Compound, Space group, Theory, Remark, Bulk modulus B_0 [GPa]
BaFeRhO6, "P312, trigonal", DFT (r2SCAN), doubtful, 105
KSeO4, "P-1, triclinic", DFT (r2SCAN), -, 19
Mo2Ru7Co3, "Pm, monoclinic", DFT-PBEsol, -, 313
ZrGe2 (zirconium digermanide), "P6222, hexagonal", hybrid DFT (HSE06), -, 124